Computed values

| crystal | functional | remark | activation energy E$_a$ (reference: reactants adsorbed separately) [eV] |
|---|---|---|---|
| the reaction Mo((CH3)3CN)2Cl2* + Si* → Mo((CH3)3CN)2Cl* + SiCl* on Mo(110) | optB88-vdW//rev-vdW-DF2 | the same calculation in rev-vdW-DF2 missed its lab check | 1.19 |